Calculated properties

## BaTaS$_{3}$ [P6$_{3}$/mmc, #194], same cell size and shape as BaTiS$_{3}$
DFT (PBEsol) results
average nearest-neighbor distance: 2.636 Å
⟨d⟩ from the Ta site to its 6 NNs: 2.465 Å

## HfZrNbN$_{3}$ [I4mm, #107], (001)-plane biaxial strain: +1.6%, cell clamped out of plane
DFT (PBE) results
average nearest-neighbor distance: 2.229 Å
shortest N–neighbor distance in the first coordination shell: 2.160 Å
longest N–neighbour distance in the first coordination sphere: 2.379 Å

## Zn$_{3}$FeBr$_{8}$, 2D sheet
DFT (r2SCAN) results
average nearest-neighbor distance: 2.621 Å
separation of the outermost nuclei along the surface normal: 2.949 Å
lattice parameter along the a axis: 7.519 Å
⟨d⟩ from the Fe site to its 6 NNs: 2.620 Å

## HAsSe3 [R-3], on the lattice of HAsS3
PBE+D3(BJ) results
average nearest-neighbor distance: 2.022 Å
mean distance between the Se site and its first-shell neighbors: 1.899 Å

## Sr$_{2}$RuNbO$_{6}$ [P4/mmm, #123], (001)-plane biaxial strain: -4.5%, cell clamped out of plane
DFT (PBE) results
average nearest-neighbor distance: 2.077 Å
shortest Ru–neighbor distance in the first coordination shell: 1.925 Å
longest Ru–neighbour distance in the first coordination sphere: 2.024 Å

## AgScOS [P3m1, #156], same cell size and shape as AgInOS
DFT (PBEsol) results
average nearest-neighbor distance: 2.286 Å
⟨d⟩ from the Sc site to its 4 NNs: 2.222 Å

## palladium(II) fluoride [P4$_{2}$/mnm, #136], same cell size and shape as NiF$_{2}$
DFT (PBEsol) results
average nearest-neighbor distance: 1.932 Å
⟨d⟩ from the Pd site to its 6 NNs: 2.001 Å

## La2Al2I [P63/mmc], on the lattice of La2Ru2I
DFT (PBE) results
average nearest-neighbor distance: 2.981 Å
⟨d⟩ from the Al site to its 3 NNs: 2.514 Å

## Sc$_{3}$Fe$_{2}$Si$_{3}$ [Cmcm, #63], +1.12% shear deformation between [100] and [010]
DFT (LDA) results
average nearest-neighbor distance: 2.425 Å
shortest Si–neighbor distance in the first coordination shell: 2.217 Å
longest Si–neighbour distance in the first coordination sphere: 3.020 Å

## ScIn$_{3}$O$_{6}$ [Cm, #8], same cell size and shape as ScGa$_{3}$O$_{6}$
DFT (PBEsol) results
average nearest-neighbor distance: 2.006 Å
mean distance between the In site and its first-shell neighbors: 2.064 Å

## tungsten trioxide [P4/nmm, #129]
DFT (PBEsol) results
remark: doubtful
average nearest-neighbor distance: 1.837 Å
shortest W–neighbor distance in the first coordination shell: 1.772 Å
longest W–neighbour distance in the first coordination sphere: 2.142 Å

## FeTiO3 [R-3], on the lattice of FeNiO3
DFT (PBE) results
average nearest-neighbor distance: 1.873 Å
⟨d⟩ from the Ti site to its 6 NNs: 1.935 Å